Simulation summary

Q: What does hybrid DFT (HSE06) give for α-caesium bifluoride (I4/mcm)?
A: The calculated E$_g$ (direct) is 8.62 eV.